{"formula": "m-hafnium oxide", "case": "Ti–F defect pair (Ti_Hf–Fᵢ), charge -2, spin 1/2, about C1 symmetry, nucleus: Hf with 7 O at 2.04 to 2.25 Å, 3.47 Å from the atom with the most spin", "xc": "HSE06 hybrid DFT", "remark": "hardly checked against measurements for such a metal; the isotropic part lacks core polarization", "A_iso(¹⁷⁷Hf) [MHz]": 4.93, "¹⁷⁷Hf anisotropic hyperfine parameter b (A∥ = a + 2b) [MHz]": -0.14}